Simulation summary

YRuSn₃ (I4mm, No. 107)
functional: DFT (r2SCAN)
L*: 79
CIELAB a*: 0.00
CIELAB yellow-blue coordinate b*: 2
C*: 2

Na2MnOsO6 (I4/m)
functional: r²SCAN+U
L*: 64
CIELAB a*: -2
CIELAB yellow-blue coordinate b*: -5
C*: 6

SrNi₄B₄ (P4₂/n, No. 86)
functional: DFT (r2SCAN)
L*: 76
CIELAB a*: 1
CIELAB yellow-blue coordinate b*: 4
C*: 4

Hf₄SbAs₂P (P6̄m2, No. 187)
functional: DFT (r2SCAN)
L*: 77
CIELAB a*: 1
CIELAB yellow-blue coordinate b*: 12
C*: 12